Computed values

With PBEsol, we obtain for rhombohedral TiIn2KCl6 (space group R3) a V/N of 28.8 Å3/atom.
With MACE-MPA-0 (machine-learned potential), we obtain for trigonal W2TiTa3C3 (space group P3m1) a V/N of 13.2 Å3/atom.
Calculations on orthorhombic AlIn4N3Sb2 (space group Imm2) with r2SCAN yield a V/N of 21.1 Å3/atom.
Calculations on tetragonal Mn8Ge (space group I4/mmm) with PET-OMat-S (machine-learned potential) yield a V/N of 11.2 Å3/atom.
Calculations on monoclinic Sn4Ge4SeSTe6 (space group Pm) (+2% biaxial strain in the (001) plane, other dimensions held) with PET-OMAD-S (machine-learned potential) yield a strain energy of 6.331 meV/atom and an average in-plane stress (σxx + σyy)/2 (tensile > 0) of 1.800 GPa.
Calculations on tetragonal FeUAs2 (space group P4/nmm) with LDA yield a DOS within ~0.2 eV of EF of 1.585 states/eV per atom and a largest atomic spin magnetic moment of 0.000 μ_B.
Calculations on Al3Ga4N4As3 (space group Imm2) with PBEsol yield a formation energy per atom of -0.36 eV per atom.
With HSE06, we obtain for rhombohedral Ag3K2FrSb2 (space group R-3m) (on the lattice of FrRb2Ag3Sb2) a theoretical smallest direct gap of 1.718 eV.
With EV93, we obtain for tetragonal Ta2PtO6 (space group P42/mnm) (remark: doubtful: a missing or small moment may come from starting with too little spin, or none) a DOS within ~0.4 eV of EF of 0.440 states/eV per atom.
With r2SCAN, we obtain for tetragonal Mn2LaGeSi (space group I4mm) (spins alternating (100) planes) a net magnetic moment μ of 0.00 μB/atom.
Calculations on tetragonal Ba2Cs2PAs (space group P4mm) with LAK yield an effective mass of electrons of 0.33 m_0.
Calculations on monoclinic In2Rh8TiHf5 (space group P2/m) (-2.4% biaxial strain in the (100) plane) with PBEsol yield a DOS within ~0.4 eV of EF of 0.692 states/eV per atom, a strain energy of 15.39 meV/atom and an average in-plane stress (σxx + σyy)/2 (tensile > 0) of -5.448 GPa.
Calculations on orthorhombic NiRbCsI5 (space group Imm2) with HSE06 yield a theoretical energy gap of 0.58 eV.
With PBEsol, we obtain for Ga4Al3N3As4 (space group Imm2) a V/N of 16.9 Å3/atom.
With r2SCAN+SOC, we obtain for monoclinic AuSi4Sb2 (space group C2/m) (+2% biaxial strain in the (001) plane) a theoretical energy gap of 0.00 eV.
With HSE06, we obtain for monoclinic Ti2P2O9 (space group P21/c) a smallest first-neighbour distance of titanium of 1.702 Å and a distance from Ti to its farthest first-shell neighbor of 1.970 Å.